Task: estimate the HSE06 hybrid DFT result for Cl on Se's site in free-standing monolayer 1T-PtSe2 (remark: such sites, shapes and spins missed their lab check).
Answer: shortest Cl–Pt interatomic distance at charge -1 2.39 angstrom and Bader charge of the Cl atom in charge state -1 -0.49 e